First-principles data

| compound | space group | case | method | strain energy [meV per atom] | average in-plane stress (tensile positive) [GPa] |
|---|---|---|---|---|---|
| Al3PSb2 | No. 44 | under biaxial strain of +1.5% in the (001) plane | DFT (PBEsol) | 3.169 | 1.302 |
| 2H delafossite CuAlO2 | - | under biaxial strain of +1.6% in the (10-10) plane | DFT (PBEsol) | 6.733 | 7.252 |